We ran PET-OMat-S (machine-learned potential) on La2ScAlO6 (#6) and found that its lowest optical-branch frequency at the BZ center (negative for an imaginary mode) is 80.79 1/cm.
We ran PET-OMat-S (machine-learned potential) on Sc2CrFeO6 (#146) and found that its lowest optical-branch frequency at the BZ center (negative for an imaginary mode) is 185.2 1/cm.
When W2Ta (#69) is calculated with DFT (PBEsol), the lowest optical-branch frequency at the BZ center (negative for an imaginary mode) is 119.5 1/cm.
We ran PET-OMat-S+D3(BJ) (machine-learned potential) on ZrSSe (C2/m) and found that its lowest optical-branch frequency at the BZ center (negative for an imaginary mode) is 67.86 1/cm.
We ran DFT (PBEsol) on dolomite-type BaB2TiO6 (+3% uniaxial strain along [0001], other dimensions held) and found that its lowest optical-branch frequency at the BZ center (negative for an imaginary mode) is 85.86 1/cm, its average ε∞ is 4.124, its polarization-averaged long-wavelength refractive index is 2.031 and its birefringence n∥ − n⊥ relative to the optic axis is -0.256.
We ran PET-OMat-S (machine-learned potential) on CaPd2As2 (#139) (-1.5% biaxial strain in the (001) plane) and found that its lowest optical-branch frequency at the BZ center (negative for an imaginary mode) is 37.33 1/cm.
When GeSn2N4 (#6) is calculated with PET-OMat-S (machine-learned potential), the lowest optical-branch frequency at the BZ center (negative for an imaginary mode) is -138.4 1/cm.
When zinc-blende AlAs (F-43m) (-1% biaxial strain in the (001) plane) is calculated with LAK, the lowest optical-branch frequency at the BZ center (negative for an imaginary mode) is 366.7 1/cm.
We ran PBE+D3(BJ) on Te-I (-1.5% uniaxial strain along [11-20]) and found that its lowest optical-branch frequency at the BZ center (negative for an imaginary mode) is 76.52 1/cm.
When InAl2N3 (#156) (+1% uniaxial strain along [11-20]) is calculated with DFT (PBE), the lowest optical-branch frequency at the BZ center (negative for an imaginary mode) is 106.8 1/cm.
When MgZn4S3Se2 (#160) is calculated with PET-MAD-S 1.6+D3(BJ) (machine-learned potential), the lowest optical-branch frequency at the BZ center (negative for an imaginary mode) is 38.20 1/cm.
When ordered Al0.75In0.25N (#215) (on the lattice of InGa3N4) is calculated with PET-OMat-S (machine-learned potential), the lowest optical-branch frequency at the BZ center (negative for an imaginary mode) is 195.2 1/cm.
When MgSc2O4 (#139) is calculated with rigid-ion Morse (force field), the lowest optical-branch frequency at the BZ center (negative for an imaginary mode) is -218.8 1/cm.
When Li3PbGaTe4 (#215) is calculated with BLYP, the lowest optical-branch frequency at the BZ center (negative for an imaginary mode) is 14.05 1/cm.
We ran DFT (LDA) on ordered Ga0.25Al0.75As (#8) (+1.5% shear strain between [001] and [010]) and found that its lowest optical-branch frequency at the BZ center (negative for an imaginary mode) is 62.57 1/cm.
We ran DFT (r2SCAN) on Sc2InN3 (#164) (+1% uniaxial strain along [0001]) and found that its lowest optical-branch frequency at the BZ center (negative for an imaginary mode) is 119.6 1/cm, its average ε∞ is 8.406, its polarization-averaged long-wavelength refractive index is 2.899 and its birefringence n∥ − n⊥ relative to the optic axis is -0.029.
We ran DFT (r2SCAN) on ordered Sn0.5Ge0.5 (#194) and found that its lowest optical-branch frequency at the BZ center (negative for an imaginary mode) is 64.98 1/cm.
When BN (#42) (+2% uniaxial strain along [010], other dimensions held) is calculated with vdW-DF-cx, the lowest optical-branch frequency at the BZ center (negative for an imaginary mode) is 703.4 1/cm.
When ordered Mg0.5Cd0.5S (#160) is calculated with DFT (PBEsol), the lowest optical-branch frequency at the BZ center (negative for an imaginary mode) is 57.74 1/cm.
When CdHfBi2 (#166) is calculated with DFT (PBE), the lowest optical-branch frequency at the BZ center (negative for an imaginary mode) is 14.00 1/cm.
When Bi4Sb2Te9 (C2/m) is calculated with PET-OMat-S+D3(BJ) (machine-learned potential), the lowest optical-branch frequency at the BZ center (negative for an imaginary mode) is 26.94 1/cm.
When AuAlTe2 (#164) is calculated with MACE-MPA-0 (machine-learned potential), the lowest optical-branch frequency at the BZ center (negative for an imaginary mode) is 32.80 1/cm.
We ran MACE-MPA-0+D3(BJ) (machine-learned potential) on Ga8Te2Se5S (#6) and found that its lowest optical-branch frequency at the BZ center (negative for an imaginary mode) is 20.98 1/cm.
When CsKSn2Br6 (P4/mmm) is calculated with SevenNet-l3i5 (machine-learned potential), the lowest optical-branch frequency at the BZ center (negative for an imaginary mode) is -36.54 1/cm.